Simulation summary

N in place of one Al atom 4.2 Å below the Al/Ru-terminated RuAl(110) surface, N relaxes off the site by rev-vdW-DF2 → N z-coordinate relative to the top atoms of the clean slab (positive towards vacuum) -4.22 Å, Δr(N) relative to the lattice site 1.32 Å, d_min(N–Al) 1.97 Å, d_min(N–Ru) 2.00 Å, q_Bader(N) -1.16 e, max. host atom displacement 0.30 Å
transition state of nitrogen in-diffusion at the (110) surface of molybdenum, adsorbed nitrogen at 5.3 atoms per nm² (3 per cell), only the most loosely bound atom going subsurface, between its most favorable sites on the surface and at most 2.15 Å below it by rev-vdW-DF2 → N z-coordinate relative to the top atoms of the clean slab (positive towards vacuum) -0.78 Å, d_min(N–Mo) 1.92 Å, shortest distance from this nitrogen atom to another nitrogen atom of the layer 3.08 Å, q_Bader(N) -1.34 e
Si-terminated tetragonal MoSi2(112) with one Mo atom 5.0 Å below the surface replaced by N, N shifts off the site during geometry optimization by rev-vdW-DF2 → N z-coordinate relative to the top atoms of the clean slab (positive towards vacuum) -4.53 Å, Δr(N) relative to the lattice site 1.26 Å, d_min(N–Si) 1.76 Å, q_Bader(N) -2.30 e, max. host atom displacement 0.59 Å
one nitrogen atom incorporated on the platinum sublattice of PtSi at 4.0 Å below the silicon-terminated (011) face, nitrogen atom shifts off its nominal site on relaxing, crystal axes b < a < c by rev-vdW-DF2 → N z-coordinate relative to the top atoms of the clean slab (positive towards vacuum) -4.58 Å, Δr(N) relative to the lattice site 1.15 Å, d_min(N–Si) 1.73 Å, q_Bader(N) -2.17 e, max. host atom displacement 0.40 Å